{"compound": "RuTi", "space_group": "Pm-3m", "system": "(111) cleavage, cleaved between atomic layers 0.89 Å apart, one surface Ti-terminated and the other Ru-terminated", "method": "DFT (r2SCAN)", "dangling-bond density of the as-cut surface [per nm²]": 73.7, "elastic stiffness C′_33 (x′_3 along the plane normal) [GPa]": 354}